First-principles data

At the r2SCAN+rVV10 level, BaYCuSe3 (Cmcm) shows a mean Bader charge (Ba) of 1.45 e, a mean Bader charge (Y) of 1.94 e, a mean Bader charge (Cu) of 0.29 e and a mean Bader charge (Se) of -1.23 e.
According to r2SCAN, hexagonal BaOsH₉ (P6₃/mmc) has an interband ε2 (3 eV) of 0.89 and an interband ε2 (5 eV) of 0.22.